Calculated properties

r²SCAN+rVV10 predicts that MoCl5 adsorbed on a full inhibitor layer of (dimethylamino)trimethylsilane (bound by SiMe3(NMe2) + H* → SiC3H9* + C2H7N; 2.8 per nm²) on hydroxylated wurtzite ZnO(0001), with 5.6 bridging OH per nm² (1.44 nm² cell) (remark: the polar slab has an unscreened field) has a d_min(Cl_molecule–H_inhibitor) of 2.84 Å, a height of the precursor Mo atom above the topmost heavy atom of the undisturbed layer of 3.7 Å and a Bader net charge of the adsorbate of -0.24 e.
HSE06-D3(BJ)//r²SCAN+rVV10 predicts that the reaction Si-H* + RuO4 → Si-(RuO4·H)* on low-cristobalite SiO₂(101) carrying 4.9 Si-H moieties per nm² (supercell area of 1.63 nm²) (remark: not checked against measurements) has an E(adsorbed products) − E(separated reactants) of -4.00 eV.
RPBE//r²SCAN+rVV10 predicts that H2O adsorbed on a full inhibitor layer of (dimethylamino)dimethyl(octyl)silane (bound by SiMe2(nOct)(NMe2) → SiC12H28N* + ½ H2; 1.3 per nm²) on Cu(111) (clean surface) (supercell area of 1.48 nm²) (remark: r2SCAN+rVV10 missed its lab check on layers' densities and losses) has an E_ads of the molecule (negative = bound) of 0.09 eV.
transition-state theory on optB88-vdW//r²SCAN+rVV10 predicts that the reaction N-H* + Ru(EtCp)(NC4H4) → N-Ru(NC4H4)* + EtCpH (Ru(EtCp)(NC4H4) = (ethylcyclopentadienyl)(pyrrolyl)ruthenium) on a-Si₃N₄ slab terminated by NH₂ (4.3 nm⁻²) and NH (4.3 nm⁻²) (in-plane cell area 1.16 nm², pressure of the gas 10 Pa) (remark: r2SCAN+rVV10 missed its lab check on sticking probabilities; a structure isn't fully relaxed; its edge-sharing tetrahedra may be unusually reactive; one patch of a glass that a learned potential made; the product can fall back, so it assumes a further step that takes 1 s; the slab has a lower form) has a log10(r_net / s⁻¹) per site at 350 °C, competing reactions neglected of -16.7 and a log10(r_net / s⁻¹) per site at 450 °C, competing reactions neglected of -13.9.
transition-state theory on r²SCAN+rVV10 predicts that the reaction C6H5S* + H2 → PhSH + H* at a full inhibitor layer of benzenethiol (bound by PhSH → C6H5S* + ½ H2; 2.0 per nm²) on bare W(110) (1.48 nm² cell, gas at 10 Pa) (remark: this method missed its lab check on layers' densities and losses) has an EA (Arrhenius) for volatile product desorption at 250 °C of 2.83 eV, a log10 A (s⁻¹) for desorption of the gaseous product at 250 °C of 18.8 and a log10 k in s⁻¹ for the product desorption step at 250 °C of -8.5.
transition-state theory on HSE06-D3(BJ)//r²SCAN+rVV10 gives the reaction O-H* + MoO2(acac)2 → O-MoO2(acac)* + Hacac (MoO2(acac)2 = bis(acetylacetonato)dioxomolybdenum) on hydroxylated monoclinic ZrO₂ (1̄11) surface with a bridging OH density of 4.5 nm⁻² (in-plane cell area 1.33 nm², pressure of the gas 10 Pa) (remark: not checked against measurements; with estimated vibrations) an EA (Arrhenius) for volatile product desorption at 250 °C of 0.82 eV and a log10 k in s⁻¹ for the product desorption step at 250 °C of 9.2.
r²SCAN+rVV10 predicts that ZrCl4 adsorbed on a full inhibitor layer of (dimethylamino)trimethylsilane (bound by SiMe3(NMe2) + H* → SiC3H9* + C2H7N; 2.5 per nm²), less one molecule per cell, on amorphous HfO₂ surface with an OH density of 6.7 nm⁻² (supercell area of 1.19 nm²) (remark: one patch of a glass that a learned potential made) has a shortest Cl–Hf distance between the molecule and the surface (Cl in the molecule, Hf in the surface) of 2.64 Å, a shortest Zr–O distance between the molecule and the surface (Zr in the molecule, O in the surface) of 2.17 Å, a height of the precursor Zr atom above the topmost heavy atom of the undisturbed layer of -2.5 Å and a Bader net charge of the adsorbate of -0.13 e.
transition-state theory on rev-vdW-DF2//r²SCAN+rVV10 predicts that the reaction Ru(tmm)(CO)3 → Ru(tmm)(CO)2* + CO* (Ru(tmm)(CO)3 = tricarbonyl(trimethylenemethane)ruthenium) on bare NiAl(110) slab (in-plane cell area 0.92 nm², pressure of the gas 10 Pa) (remark: this method missed its lab check on sticking probabilities; a higher saddle may lie on the way; a lower path may exist; the adsorbed molecule has a nearly broken bond; with estimated vibrations) has a common logarithm of the forward reaction rate coefficient (per second, from the adsorbed state) at 250 °C of 5.8.
r²SCAN+rVV10 predicts that bis(cyclopentadienyl)ruthenium adsorbed on Si₀.₅Ge₀.₅(100)-(2×1) with the dangling bond of each dimer atom saturated by one H (supercell area of 1.22 nm²) (remark: one random arrangement of the alloy) has a shortest Ru–H distance between the molecule and the surface (Ru in the molecule, H in the surface) of 3.18 Å.
transition-state theory on rev-vdW-DF2//r²SCAN+rVV10 gives tris(tert-butoxy)(hydroxy)silane adsorbed on a full inhibitor layer of butanethiol (bound by BuSH → C4H9S* + ½ H2; 5.7 per nm²), less one molecule per cell, on Ru(0001) (clean surface) (in-plane cell area 1.57 nm², pressure of the gas 10 Pa) (remark: not checked against measurements; with estimated vibrations) a log10 of the equilibrium fractional coverage of the molecular (non-dissociated) precursor state at 250 °C, ignoring its reactions of -10.3.
transition-state theory on rev-vdW-DF2//r²SCAN+rVV10 predicts that bis(ethylcyclopentadienyl)ruthenium adsorbed on a full inhibitor layer of aniline (bound by aniline → C6H6N* + H*; 2.7 per nm²) on bare NiSi(010), in the setting Pnma, whose b is the shortest axis (1.13 nm² cell) (remark: not checked against measurements; the slab has a lower form; with estimated vibrations) has an Arrhenius Ea for molecular desorption at 250 °C of 0.78 eV, a log10(k_des/s⁻¹) for molecular desorption at 150 °C of 8.9, a log10(k_des/s⁻¹) for molecular desorption at 250 °C of 10.7 and a log10(k_des/s⁻¹) for molecular desorption at 350 °C of 11.9.
transition-state theory on optB88-vdW//r²SCAN+rVV10 predicts that the reaction Mo(cht)(CO)3 → Mo(cht)(CO)2* + CO* (Mo(cht)(CO)3 = tricarbonyl(cycloheptatriene)molybdenum) at a full inhibitor layer of aniline (bound by aniline → C6H6N* + ½ H2; 2.6 per nm²) on Mo(110) (clean surface) (in-plane cell area 1.54 nm², pressure of the gas 10 Pa) (remark: not checked against measurements; from a constrained structure, not a true saddle; its electronic state is in doubt; the top is only an upper limit; the top may be a constrained point on the way into the layer; with estimated vibrations) has a log10(r_net / s⁻¹) per site at 150 °C, competing reactions neglected of -27.2, a log10(r_net / s⁻¹) per site at 250 °C, competing reactions neglected of -22.9 and a log10(r_net / s⁻¹) per site at 350 °C, competing reactions neglected of -19.9.
optB88-vdW//r²SCAN+rVV10 predicts that the reaction O-[C6H12BO2]* + MoO2Cl2 → O-MoO2Cl* + [C6H12BO2]Cl at a full inhibitor layer of pinacolborane (bound by HBpin + H* → BC6H12O2* + H2; 2.7 per nm²) on amorphous Al2O3 with 7.2 OH per nm² (1.11 nm² cell) (remark: not checked against measurements; an unconfirmed saddle; one patch of a glass that a learned potential made; the slab has a lower form) has a saddle-point energy relative to the isolated reactants of 0.10 eV and a barrier height measured from the adsorbed state of 0.86 eV.
rev-vdW-DF2//r²SCAN+rVV10 gives MoF6 adsorbed on H/Co(0001) (θ = 1 ML, fcc hollows) (supercell area of 0.84 nm²) (remark: not checked against measurements; crowded by its periodic images; the adsorbed molecule is an ion) an E_ads of the molecule (negative = bound) of -0.49 eV.
r²SCAN+rVV10 predicts that the reaction Ru(chd)(CO)3 → Ru(chd)(CO)2* + CO (Ru(chd)(CO)3 = tricarbonyl(1,3-cyclohexadiene)ruthenium) on amorphous-like RuO₂ layer on Ru(0001) with 3.8 surface OH per nm² (modelling Ru's native oxide) (supercell area of 1.57 nm²) (remark: one patch of a glass that a learned potential made; other bonds change too) has a final-state (FS) bond length of the new Ru–O bond of 1.91 Å.
optB88-vdW//r²SCAN+rVV10 predicts that the reaction RuO4 → RuO3* + O* at a full inhibitor layer of octylphosphonic acid (bound by OctPO3H2 → PC8H18O3* + ½ H2; 5.0 per nm²) on bare TiN(100) slab (supercell area of 1.78 nm²) (remark: not checked against measurements; its electronic state is in doubt; other bonds change too) has an E(adsorbed products) − E(separated reactants) of -2.50 eV.
transition-state theory on optB88-vdW//r²SCAN+rVV10 gives the reaction Si-H* + Hf(MeCp)2Me(OMe) → Si-OMe* + HfH(MeCp)2Me (Hf(MeCp)2Me(OMe) = methoxo(methyl)bis(methylcyclopentadienyl)hafnium) on H-terminated Si(100)-(2×1), one H per surface dimer atom (in-plane cell area 1.18 nm², pressure of the gas 10 Pa) (remark: r2SCAN+rVV10 missed its lab check on sticking probabilities; a higher saddle may lie on the way; an unconfirmed saddle; from a constrained structure, not a true saddle) a log10(r_net / s⁻¹) per site at 150 °C, competing reactions neglected of -11.8, a log10(r_net / s⁻¹) per site at 250 °C, competing reactions neglected of -10.2, a log10(r_net / s⁻¹) per site at 350 °C, competing reactions neglected of -9.1 and a log10(r_net / s⁻¹) per site at 450 °C, competing reactions neglected of -8.3.
HSE06-D3(BJ)//r²SCAN+rVV10 gives the reaction O-H* + Hf(NMe2)4 → O-Hf(NMe2)3* + HNMe2 (with further changes of bonds; Hf(NMe2)4 = tetrakis(dimethylamido)hafnium) on GaN(0001) with 0.75 ML OH + 0.25 ML H₂O on the surface Ga atoms (supercell area of 1.05 nm²) (remark: r2SCAN+rVV10 missed its lab check on barriers; a lower path may exist; a lower, reacted state exists; the polar slab has an unscreened field; the slab has a lower form) a barrier height measured from the adsorbed state of 0.31 eV.